Calculated properties

| Crystal | Space group | Case | Theory | Remark | Result |
|---|---|---|---|---|---|
| Y4AgZn | P4/mmm | (110) surface, 5.0 Å film | r²SCAN+D3(BJ)-ATM | - | N(E) within ~0.2 eV of E_F 1.089 states/eV per atom |
| La2SeSTe4 | Amm2 | 2D slab, 1 monolayer | rVV10 | - | N(E) within ~0.2 eV of E_F 0.189 states/eV per atom |
| BaPt4Si4 | I4/m | (100) surface, 8.4 Å film | BLYP | - | N(E) within ~0.2 eV of E_F 0.316 states/eV per atom |
| FeRh4 | I4/mmm | (101) surface, 7.9 Å thin film | DFT (r2SCAN) | not the ground state; doubtful | N(E) within ~0.2 eV of E_F 1.267 states/eV per atom; degree of spin polarisation around E_F 1.49 %; maximum local spin moment 3.416 μ_B |
| La3N2S | P-3m1 | (11-20) surface, 9.5 Å thin film | hybrid DFT (HSE06) | - | N(E) within ~0.2 eV of E_F 0.309 states/eV per atom |
| ZrPd2Si2 | Cmc21 | (010) surface, 11.2 Å thin film | GAM | - | N(E) within ~0.2 eV of E_F 0.494 states/eV per atom |
| Au8Ag3In2 | Cmmm | (110) surface, 21.0 Å thin film | DFT (r2SCAN) | - | N(E) within ~0.2 eV of E_F 0.292 states/eV per atom |
| AgSn5Sb4 | I4/mmm | (100) surface, 6.0 Å thin film | hybrid DFT (HSE06) | - | N(E) within ~0.2 eV of E_F 0.296 states/eV per atom |
| Hf2RuAu6 | C2/m | - | DFT-LDA | - | N(E) within ~0.2 eV of E_F 0.363 states/eV per atom |
| Fe3Al2Si | P63/mmc | (10-10) surface, 4.1 Å thin film | HISS | - | N(E) within ~0.2 eV of E_F 0.095 states/eV per atom; degree of spin polarisation around E_F 76.74 %; maximum local spin moment 3.015 μ_B |
| Pd5Sn | Cmme | (110) surface, 4.5 Å thin film | DFT (r2SCAN) | - | N(E) within ~0.2 eV of E_F 0.907 states/eV per atom |
| PdNiSb | F-43m | (110) surface, 6.2 Å thin film | hybrid DFT (HSE06) | - | N(E) within ~0.2 eV of E_F 0.509 states/eV per atom |
| Pd2InAl | P4/mmm | - | hybrid DFT (HSE06) | - | N(E) within ~0.2 eV of E_F 0.255 states/eV per atom |
| Cu7Al3 | C2/m | (110) surface, 14.3 Å thin film | DFT (PBEsol) | - | N(E) within ~0.2 eV of E_F 0.297 states/eV per atom |
| Zr4AuGe | P4/mcc | (101) surface, 8.4 Å film | DFT (r2SCAN) | - | N(E) within ~0.2 eV of E_F 0.948 states/eV per atom |
| Rh3Sn4 | C2/m | - | DFT (PBEsol) | - | N(E) within ~0.2 eV of E_F 0.491 states/eV per atom; modulus of rigidity (Hill average) 41.59 GPa; isotropic Young's modulus in the Voigt–Reuss–Hill (VRH) scheme 112.4 GPa; ν_H 0.351; aggregate compressional wave velocity V_P 4.370 km/s; polycrystalline transverse sound velocity 2.093 km/s |
| Mg4ZnIn5 | P-1 | - | r²SCAN-L | doubtful | N(E) within ~0.2 eV of E_F 0.366 states/eV per atom |
| WPtAu | P4/nmm | (100) surface, 6.9 Å thin film | HSEsol | - | N(E) within ~0.2 eV of E_F 0.488 states/eV per atom |
| CaLa2O2 | I4/mmm | - | hybrid DFT (HSE06) | - | N(E) within ~0.2 eV of E_F 0.595 states/eV per atom |
| Cr3Mn4 | I4/mmm | (101) surface, 8.2 Å film | rev-vdW-DF2 | - | N(E) within ~0.2 eV of E_F 1.379 states/eV per atom |
| Heusler ScPd2Al | - | (110) surface, 4.5 Å thin film | DFT (r2SCAN) | - | N(E) within ~0.2 eV of E_F 0.575 states/eV per atom |
| TaCu2Zn3 | P4/mmm | (110) surface, 6.0 Å thin film | DFT-LDA | - | N(E) within ~0.2 eV of E_F 0.575 states/eV per atom |
| Sr2CuO2ClI | I4mm | (100) surface, 5.9 Å film | hybrid DFT (HSE06) | - | N(E) within ~0.2 eV of E_F 0.160 states/eV per atom |
| MnAsS4 | C2/m | - | DFT (r2SCAN) | - | N(E) within ~0.2 eV of E_F 0.162 states/eV per atom; degree of spin polarisation around E_F -9.80 %; maximum local spin moment 2.797 μ_B |
| Ru4NiSi5 | C2/m | - | HISS | - | N(E) within ~0.2 eV of E_F 0.350 states/eV per atom |
| TiNi3Zn2 | P4/mmm | - | DFT (r2SCAN) | - | N(E) within ~0.2 eV of E_F 0.620 states/eV per atom |
| Ba2IrO4 | I4/mmm | (100) surface, 4.0 Å thin film | SCAN+rVV10 | - | N(E) within ~0.2 eV of E_F 0.652 states/eV per atom |
| Co2AsTe2 | P63/mmc | 2D slab, 4 ML | vdW-DF3-opt2 | - | N(E) within ~0.2 eV of E_F 0.538 states/eV per atom |
| Pd3Ni7 | C2/m | (100) surface, 6.4 Å thin film | DFT (PBEsol) | - | N(E) within ~0.2 eV of E_F 1.708 states/eV per atom; degree of spin polarisation around E_F -78.39 %; maximum local spin moment 0.816 μ_B |
| TiPd4 | I4/m | (001) surface, 5.8 Å thin film | r²SCAN+SOC | - | N(E) within ~0.2 eV of E_F 0.631 states/eV per atom |
| Zr6CuAs2 | P-62m | (10-10) surface, 12.8 Å film | DFT (r2SCAN) | - | N(E) within ~0.2 eV of E_F 0.920 states/eV per atom |
| HfPt2 | I4/mmm | - | DFT (PBEsol) | - | N(E) within ~0.2 eV of E_F 0.580 states/eV per atom; average v_F 4.131 10⁵ m/s; modulus of rigidity (Hill average) 45.52 GPa; isotropic Young's modulus in the Voigt–Reuss–Hill (VRH) scheme 127.6 GPa; elastic modulus C11 240.3 GPa; elastic modulus C12 231.5 GPa |